First-principles data

vdW-DF-C09 predicts that tetragonal Na$_{2}$AlGaS$_{4}$ (I$\bar{4}$2m) has a lowest optical phonon frequency at Γ (imaginary shown as negative) of 85.59 cm⁻¹.
MACE-MPA-0 (machine-learned potential) predicts that orthorhombic Pt$_{3}$Pd$_{3}$Ge$_{2}$Si (Amm2) has a lowest optical phonon frequency at Γ (imaginary shown as negative) of 52.85 cm⁻¹.
HSE06 hybrid DFT predicts that orthorhombic palladium diantimonide (Pnnm) has a lowest optical phonon frequency at Γ (imaginary shown as negative) of 72.09 cm⁻¹.
DFT (PBEsol) gives K2Li2SnTe4 (Fmm2) (+1.2% biaxial strain in the (001) plane) a lowest optical phonon frequency at Γ (imaginary shown as negative) of 42.04 cm⁻¹.
PET-OMat-S (machine-learned potential) gives cubic ScNbFe$_{4}$ (F$\bar{4}$3m) a lowest optical phonon frequency at Γ (imaginary shown as negative) of 139.3 cm⁻¹.
DFT (PBEsol) predicts that rhombohedral BaPdAlIn (R3m) (on the lattice of BaPdZnIn) has a lowest optical phonon frequency at Γ (imaginary shown as negative) of 74.20 cm⁻¹.
r2SCAN meta-GGA gives trigonal In$_{2}$AlNAs$_{2}$ (P3m1) a lowest optical phonon frequency at Γ (imaginary shown as negative) of 39.70 cm⁻¹.
rVV10 predicts that trigonal HfMoTi$_{2}$S$_{8}$ (P3m1) has a lowest optical phonon frequency at Γ (imaginary shown as negative) of 22.51 cm⁻¹.
r2SCAN meta-GGA gives Rb2CuAuC4 (Pmmm) (at 0.5 GPa) a lowest optical phonon frequency at Γ (imaginary shown as negative) of 25.69 cm⁻¹.
HSE06 hybrid DFT gives cubic ZrFeRhGa (F$\bar{4}$3m) (+1.5% biaxial strain in the (001) plane) a lowest optical phonon frequency at Γ (imaginary shown as negative) of 181.8 cm⁻¹.
rVV10 predicts that orthorhombic Hf$_{6}$TeSe$_{3}$ (Amm2) has a lowest optical phonon frequency at Γ (imaginary shown as negative) of 64.91 cm⁻¹.
rVV10 predicts that monoclinic tungsten trifluoride (C2/m) (+0.8% biaxial strain in the (001) plane) has a lowest optical phonon frequency at Γ (imaginary shown as negative) of 173.0 cm⁻¹.
DFT (PBEsol) gives tetragonal TiWZn$_{4}$ (P4/mmm) a lowest optical phonon frequency at Γ (imaginary shown as negative) of 71.07 cm⁻¹, a c-axis resistivity due to electron-phonon scattering at 300 K of 51.61 μΩ-cm, an e-ph coupling constant of 0.322 and an electronic mean free path at T = 300 K of 9.946 nm.
DFT-LDA gives CsCl-type PdIn (+0.8% uniaxial strain along [110]) a lowest optical phonon frequency at Γ (imaginary shown as negative) of 145.4 cm⁻¹.
r2SCAN meta-GGA predicts that monoclinic PbSi$_{3}$ (C2/m) has a lowest optical phonon frequency at Γ (imaginary shown as negative) of 37.12 cm⁻¹.
PET-OMat-S (machine-learned potential) gives trigonal CrTi$_{2}$SiC$_{4}$ (P3m1) a lowest optical phonon frequency at Γ (imaginary shown as negative) of 107.9 cm⁻¹.